Simulation summary

Formula; Space group; Case; Method; Result
ZrWCoSi2; I-4m2; neutral Si-on-W antisite, 25-atom cell; r2SCAN; "mean outward NN displacement Δr around the defect -0.091 Å; maximum atomic displacement in the host lattice 0.188 Å"
rhombohedral HgZn2S3; No. 160; -; PBEsol; elastic-constant Debye temperature T_D 258.9 K